Hf₂Ti in Pnma, #62
functional: r2SCAN
hyperbolic bandwidth: 0.00 eV
average imaginary part of the interband relative permittivity (800–2500 nm): 47

TaV2W3 in P4/mmm
functional: r2SCAN
hyperbolic bandwidth: 0.00 eV
average imaginary part of the interband relative permittivity (800–2500 nm): 26

Mg5In in P-62m
functional: r2SCAN
hyperbolic bandwidth: 0.00 eV
average imaginary part of the interband relative permittivity (800–2500 nm): 79

Au₈BaBi₃ in P3m1, #156
functional: r2SCAN
hyperbolic bandwidth: 0.00 eV
average imaginary part of the interband relative permittivity (800–2500 nm): 50

AlPt₂Zr₂ in P4/mbm, #127
functional: r2SCAN
hyperbolic bandwidth: 0.00 eV
average imaginary part of the interband relative permittivity (800–2500 nm): 36

Al₃PdSr₂ in P6₃/mmc, #194
functional: r2SCAN
hyperbolic bandwidth: 0.00 eV
average imaginary part of the interband relative permittivity (800–2500 nm): 30

Fe₃MnMo₂ in P6₃/mmc, #194
functional: r2SCAN
hyperbolic bandwidth: 0.00 eV
average imaginary part of the interband relative permittivity (800–2500 nm): 63

ordered Ni₃Sn₀.₅Ge₀.₅ in P6̄m2, #187
functional: r2SCAN
hyperbolic bandwidth: 0.00 eV
average imaginary part of the interband relative permittivity (800–2500 nm): 43

Ca₄In₅Pt₂ in P2/m, #10
functional: r2SCAN
hyperbolic bandwidth: 0.00 eV
average imaginary part of the interband relative permittivity (800–2500 nm): 34

Ag₆Mg₈Sn in R3̄, #148
functional: r2SCAN
hyperbolic bandwidth: 0.00 eV
average imaginary part of the interband relative permittivity (800–2500 nm): 45

ZrAu in P4/mmm
functional: r2SCAN
hyperbolic bandwidth: 0.00 eV
average imaginary part of the interband relative permittivity (800–2500 nm): 29

Ga₄Ir₂La₃ in C2/m, #12
functional: r2SCAN
hyperbolic bandwidth: 0.00 eV
average imaginary part of the interband relative permittivity (800–2500 nm): 42